Calculations on tetragonal YSc2InN4 (space group No. 139) with r2SCAN yield an a-axis lattice constant of 4.673 Å, a cell parameter along the c axis of 9.267 Å, a theoretical density of 5.737 g/cm³, a mean distance to the closest neighbouring atom of 2.314 Å, a shortest In–neighbor distance in the first coordination shell of 2.307 Å and a largest In–ligand distance in the first coordination shell of 2.337 Å.
Calculations on 2H-CuGaO2 (+2% biaxial strain in the (0001) plane) with PBE yield an a-axis lattice constant of 3.082 Å, a cell parameter along the c axis of 11.47 Å, a theoretical density of 5.815 g/cm³, a mean distance to the closest neighbouring atom of 1.912 Å, a shortest Ga–neighbor distance in the first coordination shell of 2.041 Å and a largest Ga–ligand distance in the first coordination shell of 2.041 Å. In experiments on unstrained CuGaO2 (R-3m), the density is 6.034 g/cm³ (X-ray).